Calculated properties

According to r²SCAN+U, CaMn2O4 marokite has a magnetization M of 0.00 μB per atom.